Calculated properties

β-tin Ge / DFT-r2SCAN (remark: doubtful: it includes the strain energy of another functional's geometry) / total energy per atom referenced to the hexagonal diamond (lonsdaleite) phase 334.3 meV per atom
Na$_{2}$S in P6$_{3}$/mmc / GW (G0W0 from LDA) / calculated energy band gap 3.10 eV